DFT results

C15b Ni$_5$Zr by revPBE+D3 => site-resolved spin magnetic moment of Zr 0.01 μB, site-resolved spin magnetic moment of Ni 0.24 μB
Zr$_3$Al intermetallic [Pm-3m] by PBEsol => site-resolved spin magnetic moment of Zr 0.00 μB
ZrAu2 [I4/mmm] by vdW-DF2 => site-resolved spin magnetic moment of Zr 0.15 μB
B2 CoZr by r2SCAN0 => site-resolved spin magnetic moment of Zr 0.42 μB, site-resolved spin magnetic moment of Co 1.89 μB